Computed values

GLLB-SC run on zirconium tin sulfide (ZrSn2S6) in P-31m finished: electron effective mass m* = 0.57 m_0